Q: What does mBEEF give for a sheet of WMo2SnS8 (space group Pm) (2 layers)?
A: The E_vac − E_CBM is 6.10 eV.

Q: What does HSE06 give for a (100)-oriented In2GaAlTe4 surface (space group I-42m) (d_slab = 16.6 Å) (remark: doubtful: the cells may differ in a second way, such as a distortion that only some of them made, so their differences needn't come from the stated change)?
A: The E_vac − E_CBM is 4.74 eV.

Q: What does PBEsol give for a (010)-oriented Cs2In2As2O surface (space group C2/m) (d_slab = 10.8 Å)?
A: The E_vac − E_CBM is 3.06 eV.

Q: What does r²SCAN+rVV10 give for a (11-20)-oriented Mn2SnF6 surface (space group P-31m) (d_slab = 8.3 Å)?
A: The E_vac − E_CBM is 2.41 eV.

Task: estimate the r²SCAN result for a (11-20)-oriented SrAgBi surface (space group P63mc) (d_slab = 4.9 Å).
Answer: E_vac − E_CBM 3.18 eV

Q: What does r²SCAN give for the (11-20) surface of Sn3P4 (space group R-3m) (8.2 Å film)?
A: The E_vac − E_CBM is 4.77 eV.

Task: estimate the r²SCAN result for the (010) surface of Mg2Ta2O7 (space group P-1) (10.3 Å film).
Answer: E_vac − E_CBM 2.37 eV

Task: estimate the HSEsol result for the (11-20) surface of SnGe3S2Se2 (space group R3m) (3.9 Å film).
Answer: E_vac − E_CBM 3.73 eV